First-principles data

HSE06 on r2SCAN geometries gives cobalt interstitial in amorphous Hf2Si2O5N2 (in charge state 0, mean value across supercells) (remark: not checked against measurements; a learned potential made the glass) a migration energy barrier to a distance of 10 Å, referenced to the lowest site of 1.88 eV.